First-principles data

CdZn3W4O16 (P2) (+2% biaxial strain in the (100) plane, other dimensions held) was studied in DFT (PBEsol), where its computed band gap Eg equals 2.9 eV.
VMoNbC3 (Imm2) was studied in DFT (PBEsol), where its computed band gap Eg equals 0.0 eV.